extra ruthenium atom in H-free silicon oxycarbide glass containing 9% C, total cell charge +3, mean over cells of the lowest-energy site / r2SCAN meta-GGA (remark: the glass is a bond-switching model) / Bader partial charge of ruthenium 0.47 e / total spin magnetic moment 1 μB
H2O_ads on ruthenium (10-11) / RPBE//rev-vdW-DF2 (remark: the same calculation in rev-vdW-DF2 missed its lab check) / Ead (negative = bound) -0.26 eV
monoclinic ZrO2 (space group P21/c), vacancy of O, on the O site with 3 Zr neighbours at a mean 2.09 Å, net spin 1 μB at charge +1 and 0 μB at charge 0, in a metastable form at charge 0 / HISS (remark: the host also self-traps holes; such values missed their lab check) / vertical luminescence energy for valence-band hole capture, initial defect charge 0 3.78 eV / vertical photoionization energy for hole emission from charge state +1 5.72 eV
isolated neutral Ga–Ir atom pair, lowest state found, referenced to the free atoms / scalar-relativistic ωB97M-V (remark: not checked against measurements; lacks spin-orbit coupling, which matters here) / pair interaction energy at an interatomic distance of 1 Å 177.2 eV / pair interaction energy at an interatomic distance of 1.1 Å 110.9 eV / pair interaction energy at an interatomic distance of 1.2 Å 69.70 eV / pair interaction energy at an interatomic distance of 1.3 Å 43.54 eV / pair interaction energy at an interatomic distance of 1.4 Å 26.52 eV / pair interaction energy at an interatomic distance of 1.5 Å 15.53 eV
Si(001)-(2×1) slab with the remaining surface sites passivated by hydrogen, band of the antisymmetric Si-H stretch of SiH3 bonded to Ge (2 modes per cell) at the reacting site after the step SiH4(g) → SiH3* + H* (at the two atoms of one dimer (bare Si and bare Ge)), supercell cross-section 2.4 nm² / rev-vdW-DF2 (remark: the product may have lower forms) / harmonic band position averaged over modes with intensities as weights 2148 cm-1
amorphous In-Zn oxide (In:Zn = 1:2), O atom (bonded to 2 In and 1 Zn; 3.98 Å from the defect) at an O vacancy (charge 0; the missing O was bonded to 1 In and 3 Zn; nearest metals In at 1.9 Å, Zn at 2.0 Å, Zn at 2.5 Å, Zn at 2.6 Å and Zn at 3.3 Å) / r2SCAN meta-GGA (remark: such values missed their lab check; a learned potential made the glass; the structure isn't a minimum in HSE06; includes a lasting rearrangement of the glass) / C_Q (e²qQ/h) of ¹⁷O 5.21 MHz / quadrupolar asymmetry 0.10
amorphous In-Ga mixed oxide with a molar In-to-Ga ratio of 2:1, O atom (bonded to 2 In and 1 Ga; 3.45 Å from the defect) at interstitial H (charge -1; as a hydroxyl; nearest metals Ga at 2.3 Å, In at 2.6 Å, Ga at 2.7 Å, In at 3.0 Å and Ga at 3.5 Å) / LAK on r2SCAN geometries (remark: such values missed their lab check; a learned potential made the glass; it may ionize in a larger cell; metals trap two of the electrons, and in HSE06 such forms are almost never as stable as charge +1; includes a lasting rearrangement of the glass) / C_Q (e²qQ/h) of ¹⁷O -3.93 MHz
pseudomorphic Pt on bare cubic TaN(100), 2 monolayers / r2SCAN+rVV10 (remark: includes a change of the substrate itself; a soft, vacancy-free slab, unlike the real crystal; the slab's layers can slide, which moves energies by 0.2 eV) / work function 5.77 eV / shortest adlayer–Ta(substrate) interatomic distance, first adlayer 2.35 angstrom / net atomic charge from Bader analysis, per first-layer atom -0.29 e / abs(μ_spin) per atom (Hirshfeld, top layer) 0.00 μB / d-band center of the topmost atomic layer (EF = 0) -1.88 eV
Cr on Se's site in free-standing monolayer 2H-MoSe2 / HSE06 hybrid DFT (remark: may be a broken-symmetry spin state; such sites, shapes and spins missed their lab check) / M_tot (spin only, q = 0) 4 μB / M_tot (spin only, q = -1) 3 μB
amorphous In-Ga-Zn-O (In:Ga:Zn = 1:1:2), Zn atom (bonded to 4 O; 2.51 Å from the defect) at interstitial H (charge -1; as a hydroxyl; nearest metals Zn at 2.4 Å, Zn at 2.5 Å, Zn at 2.6 Å, In at 2.8 Å and Zn at 3.1 Å) / r2SCAN meta-GGA (remark: not checked against measurements; a learned potential made the glass; it may ionize in a larger cell; metals trap two of the electrons, and in HSE06 such forms are almost never as stable as charge +1; without the cell's charged background, about 0.2 eV higher per unit of positive charge; with the core hole its sign may differ) / initial-state ΔBE(Zn 1s) vs. the Zn mean in the defect-free film -0.27 eV / initial-state Zn 1s core-level binding energy shift relative to the same atom in the defect-free structure -0.13 eV
gas-phase reaction SiH2Br2 → SiH2Br + Br / a collision-limit estimate on PBE0-D3(BJ) with Lindemann falloff (remark: not checked against measurements) / log10 of the upper limit to the rate constant in s⁻¹ at 300 °C in 100 Pa of N2 -19.4
gas-phase ion-pair formation e⁻ + AlCl2(NEt2) → AlCl2⁻ + NEt2⁺ (rearranged) + e⁻ / r2SCAN-D4//ωB97X-D3(BJ) (remark: not checked against measurements) / thermodynamic threshold (T = 0 K) 6.81 eV
reaction SiFBr2(g) → SiBr2(g) + F(g) / B2GP-PLYP-D3(BJ)//ωB97X-D3(BJ) (remark: not checked against measurements) / bond dissociation energy (BDE) at 0 K 4.64 eV
InGaZnO4 (space group P2/m), N on O's site next to a vacancy of O, Ga and Zn ordered in rows, charge -1, on the O site with 2 Ga at 1.88 to 2.15 Å and 2 Zn at 1.97 Å and the O site with 2 Ga at 1.90 Å and 2 Zn at 1.99 to 2.34 Å / r2SCAN meta-GGA / O Bader charge (one atom, 3.5 Å from the defect center) -1.31 e / Ga Bader charge (one atom, 3.6 Å from the defect center) 1.92 e / O Bader charge (one atom, 4.0 Å from the defect center) -1.30 e / q_Bader(O) averaged over 3 atoms 4.1 Å from the defect center -1.30 e
gas-phase reaction Hf(NMe2)4(OMe2) → Hf(NMe2)4 + Me2O / PBE0-D3(BJ) / R(Hf-O_LG) in the reactant, LG = leaving group 2.504 angstrom / total Mayer-Wiberg bond order to the leaving ligand 0.18 / relaxed stretching force constant of the bond being broken 35 N/m / Bader charge of the leaving ligand in the reactant 0.00 e / electronic dissociation energy to unrelaxed fragments 72 kJ mol⁻¹
α-cristobalite SiO2(101) with 4.9 single silanols per nm², reaction O-HfI3* + H → O-HfI2* + HI (ligand's removal by a hydrogen atom; following O-H* + HfI4 → O-HfI3* + HI; the grafted Hf is bonded to one O and one OH of the surface), 1.63 nm² cell / ωB97M-V//r2SCAN+rVV10 (remark: not checked against measurements) / adsorption energy before reaction (negative if bound) 0.06 eV / energy of the separated products relative to the separated reactants 0.47 eV / energy of the adsorbed products relative to the separated reactants, before desorption -0.18 eV / desorption energy of the gaseous product 0.65 eV